First-principles data

r²SCAN predicts that orthorhombic HfGeSn$_2$O$_8$ (space group Immm, orthorhombic) has an E$_{mix}$ (ref. HfSnO$_4$ and GeSnO$_4$, both Cmmm) of 28.57 meV per atom.